Relaxed structures from a DFT study of Al on Ge's site next to interstitial H in GeO2 (P3121)

They can include metastable forms, forms that only their symmetry keeps from distorting, and reference structures, such as a clean host or a free molecule. Many lattices were held, and may come from another functional. Learned potentials proposed many of the starting structures, and made any amorphous part.

A supercell with the defect (1 Al, 23 Ge, 1 H and 48 O atoms), relaxed in r2SCAN:
73
Lattice="0 -8.6383 -5.6746 0 8.6383 -5.6746 9.9746 0 5.6746" pbc="T T T"
Ge 2.232 0.009 -9.473
O 1.176 -1.282 -8.95
O 0.693 -3.87 -8.086
O 3.247 0.388 -8.092
Ge 1.359 -2.334 -7.567
Ge 3.899 1.929 -7.595
O 3.007 -2.608 -7.081
O 0.541 1.677 -7.062
O 5.545 1.702 -7.064
O 0.537 -1.695 -6.164
O 5.513 -1.712 -6.202
O 3.052 2.599 -6.214
O 0.574 6.833 -6.149
Ge 1.369 -6.248 -5.677
Ge 3.869 -1.951 -5.699
Ge 1.413 2.324 -5.692
Ge 6.35 2.372 -5.655
O 0.723 -4.703 -5.198
O 3.249 -0.41 -5.166
O 0.807 3.881 -5.16
O 5.724 3.929 -5.17
O 8.283 -0.417 -5.088
O 1.225 -7.289 -4.278
O 3.716 -3.046 -4.336
O 1.248 1.298 -4.284
O 6.187 1.32 -4.269
O 3.681 5.636 -4.304
Ge 4.78 -4.293 -3.755
Ge 2.271 -0.023 -3.763
Ge 7.254 0.011 -3.79
Ge 4.718 4.329 -3.79
O 3.78 -5.65 -3.314
O 1.236 -1.325 -3.257
O 6.212 -1.312 -3.277
O 3.683 3.009 -3.294
O 8.712 3.012 -3.267
O 0.82 -3.95 -2.426
O 5.744 -3.882 -2.354
O 3.28 0.402 -2.391
O 5.684 4.717 -2.387
O 8.171 0.422 -2.344
Ge 8.837 -6.733 -1.854
Ge 1.399 -2.391 -1.862
Ge 6.353 -2.319 -1.856
Ge 3.866 1.969 -1.896
Ge 8.861 1.95 -1.884
Ge 6.374 6.257 -1.912
O 3.089 -2.603 -1.429
O 8.019 -2.57 -1.389
O 0.533 1.709 -1.389
O 5.522 1.796 -1.366
O 7.989 6.039 -1.399
O 8.006 -6.022 -0.492
O 5.527 -1.661 -0.465
O 3.02 2.639 -0.515
O 8.052 2.63 -0.479
Al 8.872 6.766 -0.106
Ge 3.859 -1.935 -0.008
Ge 8.858 -1.936 0.016
Ge 6.396 2.391 0.022
O 3.223 -0.386 0.49
O 8.247 -0.385 0.532
O 5.947 3.984 0.634
H 7.751 4.973 1.044
O 8.604 5.433 1.211
O 8.699 -3.005 1.391
O 6.206 1.313 1.386
Ge 9.745 -4.31 1.9
Ge 7.219 -0.015 1.901
Ge 9.778 4.212 1.889
O 6.165 -1.316 2.377
O 8.698 2.958 2.408
O 8.205 0.367 3.305

A supercell with the defect (1 Al, 23 Ge, 1 H and 48 O atoms), relaxed in HSE06:
73
Lattice="0 -8.6383 -5.6746 0 8.6383 -5.6746 9.9746 0 5.6746" pbc="T T T"
Ge 2.241 0.003 -9.473
O 1.198 -1.276 -8.937
O 0.682 -3.846 -8.105
O 3.245 0.406 -8.106
Ge 1.349 -2.331 -7.568
Ge 3.893 1.93 -7.594
O 2.98 -2.606 -7.064
O 0.519 1.688 -7.044
O 5.52 1.701 -7.047
O 0.511 -1.705 -6.183
O 5.487 -1.731 -6.222
O 3.029 2.587 -6.231
O 0.558 6.822 -6.164
Ge 1.361 -6.263 -5.677
Ge 3.861 -1.968 -5.7
Ge 1.408 2.316 -5.69
Ge 6.344 2.356 -5.657
O 0.723 -4.732 -5.182
O 5.721 3.897 -5.159
O 3.252 -0.441 -5.149
O 8.282 -0.44 -5.069
O 0.807 3.857 -5.141
O 3.735 -3.067 -4.353
O 1.242 -7.309 -4.295
O 1.27 1.281 -4.301
O 6.207 1.304 -4.283
O 3.698 5.615 -4.322
Ge 4.787 -4.3 -3.755
Ge 2.282 -0.026 -3.764
Ge 7.26 0.007 -3.784
Ge 4.726 4.321 -3.794
O 3.799 -5.646 -3.297
O 6.225 -1.299 -3.255
O 3.7 3.018 -3.277
O 8.732 3.021 -3.25
O 1.256 -1.313 -3.242
O 0.819 -3.928 -2.444
O 5.741 -3.864 -2.371
O 3.283 0.42 -2.407
O 8.173 0.442 -2.357
O 5.689 4.734 -2.411
Ge 8.831 -6.731 -1.858
Ge 1.393 -2.387 -1.865
Ge 6.346 -2.318 -1.855
Ge 3.859 1.973 -1.895
Ge 8.856 1.956 -1.882
Ge 6.365 6.261 -1.917
O 3.067 -2.598 -1.415
O 7.996 -2.567 -1.372
O 0.509 1.713 -1.373
O 7.968 6.047 -1.396
O 5.498 1.807 -1.348
O 7.983 -6.04 -0.511
O 5.505 -1.679 -0.479
O 2.995 2.621 -0.531
O 8.028 2.62 -0.496
Al 8.864 6.759 -0.111
Ge 3.853 -1.948 -0.007
Ge 8.85 -1.947 0.015
Ge 6.39 2.382 0.022
O 3.224 -0.415 0.507
O 8.243 -0.413 0.545
O 5.946 3.957 0.649
H 7.76 4.95 1.028
O 8.607 5.41 1.196
O 8.717 -3.022 1.373
O 6.224 1.298 1.368
Ge 9.752 -4.314 1.898
Ge 7.225 -0.019 1.899
Ge 9.78 4.211 1.887
O 6.178 -1.305 2.389
O 8.717 2.964 2.421
O 8.205 0.385 3.286

A supercell with the defect (1 Al, 23 Ge, 1 H and 48 O atoms), relaxed in PBEsol:
73
Lattice="0 -8.6383 -5.6746 0 8.6383 -5.6746 9.9746 0 5.6746" pbc="T T T"
Ge 2.234 0.015 -9.469
O 1.164 -1.277 -8.959
O 0.669 -3.87 -8.082
O 3.253 0.385 -8.082
Ge 1.351 -2.332 -7.572
Ge 3.908 1.935 -7.599
O 3.008 -2.615 -7.096
O 0.558 1.669 -7.07
O 5.558 1.696 -7.071
O 0.547 -1.689 -6.154
O 5.517 -1.705 -6.199
O 3.064 2.619 -6.214
O 0.572 6.827 -6.135
Ge 1.369 -6.245 -5.677
Ge 3.866 -1.954 -5.706
Ge 1.422 2.326 -5.691
Ge 6.351 2.373 -5.651
O 0.722 -4.689 -5.212
O 3.253 -0.403 -5.173
O 0.81 3.89 -5.165
O 5.728 3.942 -5.179
O 8.286 -0.411 -5.087
O 1.221 -7.274 -4.262
O 3.712 -3.054 -4.34
O 1.254 1.307 -4.273
O 6.179 1.329 -4.255
O 3.667 5.64 -4.3
Ge 2.282 -0.02 -3.758
Ge 7.255 0.016 -3.786
Ge 4.715 4.33 -3.794
Ge 4.8 -4.283 -3.75
O 3.798 -5.655 -3.335
O 1.229 -1.318 -3.259
O 6.199 -1.308 -3.281
O 3.674 3.004 -3.307
O 8.709 3.01 -3.276
O 0.828 -3.956 -2.422
O 3.297 0.395 -2.379
O 5.672 4.712 -2.378
O 5.736 -3.879 -2.325
O 8.169 0.419 -2.328
Ge 1.396 -2.386 -1.859
Ge 3.87 1.978 -1.894
Ge 8.872 1.953 -1.884
Ge 6.367 6.261 -1.921
Ge 8.837 -6.741 -1.847
Ge 6.352 -2.305 -1.848
O 3.096 -2.597 -1.441
O 8.026 -2.564 -1.395
O 0.541 1.697 -1.393
O 5.535 1.819 -1.368
O 7.989 6.032 -1.421
O 8.016 -6.017 -0.478
O 8.075 2.64 -0.468
O 3.027 2.653 -0.508
O 5.532 -1.642 -0.45
Al 8.857 6.753 -0.105
Ge 3.856 -1.928 -0.007
Ge 8.861 -1.932 0.019
Ge 6.414 2.4 0.029
O 3.219 -0.371 0.482
O 8.256 -0.37 0.529
O 6.01 4.011 0.658
H 7.706 4.92 1.014
O 8.565 5.406 1.2
O 8.69 -2.999 1.401
O 6.202 1.319 1.394
Ge 9.749 -4.306 1.899
Ge 7.222 -0.014 1.903
Ge 9.763 4.204 1.882
O 6.149 -1.314 2.361
O 8.69 2.934 2.399
O 8.202 0.349 3.325

A supercell with the defect (1 Al, 23 Ge, 1 H and 48 O atoms), relaxed in RPBE:
73
Lattice="0 -8.6383 -5.6746 0 8.6383 -5.6746 9.9746 0 5.6746" pbc="T T T"
Ge 2.221 0.011 -9.474
O 1.139 -1.295 -8.974
O 0.711 -3.908 -8.052
O 3.253 0.353 -8.069
Ge 1.372 -2.337 -7.566
Ge 3.906 1.921 -7.594
O 3.044 -2.622 -7.101
O 0.572 1.66 -7.083
O 5.551 -1.68 -6.177
O 3.083 2.633 -6.194
O 0.572 -1.66 -6.144
O 0.603 6.88 -6.134
Ge 1.382 -6.227 -5.673
Ge 3.883 -1.93 -5.697
Ge 1.421 2.343 -5.691
Ge 6.356 2.39 -5.652
O 0.737 -4.656 -5.21
O 3.265 -0.36 -5.184
O 0.819 3.93 -5.176
O 5.737 3.976 -5.185
O 8.296 -0.358 -5.112
O 1.192 -7.271 -4.256
O 3.678 -3.026 -4.316
O 1.211 1.318 -4.265
O 3.648 5.657 -4.285
O 6.148 1.337 -4.249
Ge 4.766 -4.287 -3.754
Ge 2.261 -0.016 -3.764
Ge 7.245 0.018 -3.794
Ge 4.709 4.337 -3.786
O 3.742 -5.657 -3.333
O 1.203 -1.333 -3.282
O 6.186 -1.327 -3.306
O 3.649 3.005 -3.311
O 8.673 3.007 -3.286
O 0.821 -3.979 -2.398
O 3.287 0.371 -2.369
O 5.693 4.684 -2.361
O 5.753 -3.917 -2.333
O 8.179 0.389 -2.323
Ge 1.404 -2.39 -1.861
Ge 6.365 -2.326 -1.86
Ge 8.868 1.945 -1.885
Ge 3.874 1.965 -1.894
Ge 6.39 6.249 -1.908
Ge 8.847 -6.739 -1.846
O 5.575 -6.958 -1.407
O 3.116 -2.621 -1.447
O 8.056 -2.588 -1.414
O 0.567 1.692 -1.403
O 5.554 1.766 -1.388
O 8.025 6.02 -1.411
O 8.035 -5.986 -0.472
O 5.558 -1.628 -0.453
O 3.056 2.675 -0.492
O 8.081 2.656 -0.46
Al 8.883 6.797 -0.109
Ge 3.869 -1.917 -0.009
Ge 8.869 -1.919 0.014
Ge 6.402 2.402 0.022
O 3.238 -0.339 0.473
O 8.263 -0.34 0.515
O 5.95 4.023 0.612
H 7.742 5 1.05
O 8.589 5.473 1.24
O 8.661 -2.988 1.408
O 6.174 1.328 1.409
Ge 9.732 -4.301 1.904
Ge 7.215 -0.012 1.904
Ge 9.776 4.216 1.897
O 6.137 -1.324 2.362
O 8.67 2.951 2.394
O 8.223 0.332 3.329
